DFT results

1. Ru2IrNiAl4 (R-3m), neutral Al vacancy (14-fold site), 32-atom cell: r2SCAN meta-GGA mean outward shift of the defect site's first shell of neighbours -0.021 Å, largest shift of a host atom 0.041 Å
2. Hf2Ti2N3 (P-1), neutral Hf-on-Ti antisite, 35-atom cell: r2SCAN meta-GGA mean outward shift of the defect site's first shell of neighbours 0.045 Å, largest shift of a host atom 0.069 Å
3. NiCr2Te4 (No. 141), neutral chromium antisite on the nickel site (Cr_Ni), 28 atoms per supercell: DFT (PBEsol) mean outward shift of the defect site's first shell of neighbours 0.117 Å, largest shift of a host atom 0.118 Å
4. HfMn8Al3 (No. 156), neutral vacancy on the aluminum sublattice (V_Al) (next to 4 Al and 12 Mn), 36 atoms per supercell: r2SCAN meta-GGA (remark: doubtful) mean outward shift of the defect site's first shell of neighbours 0.037 Å, largest shift of a host atom 0.069 Å
5. Ca2BiSb (No. 160), neutral vacancy on the calcium sublattice (V_Ca) (site 2 of 2), 32 atoms per supercell: r2SCAN meta-GGA mean outward shift of the defect site's first shell of neighbours -0.022 Å, largest shift of a host atom 0.232 Å
6. Sr2CoPtN (No. 123), neutral strontium antisite on the platinum site (Sr_Pt), 30 atoms per supercell: r2SCAN meta-GGA mean outward shift of the defect site's first shell of neighbours 0.085 Å, largest shift of a host atom 0.337 Å
7. SrSnS2F (No. 129), neutral vacancy on the tin sublattice (V_Sn), 40 atoms per supercell: r2SCAN meta-GGA (remark: doubtful: the result may have an error that comes from the set-up or the analysis) mean outward shift of the defect site's first shell of neighbours -0.041 Å
8. HfNbAu (No. 129), neutral hafnium antisite on the niobium site (Hf_Nb), 24 atoms per supercell: r2SCAN meta-GGA mean outward shift of the defect site's first shell of neighbours 0.023 Å, largest shift of a host atom 0.064 Å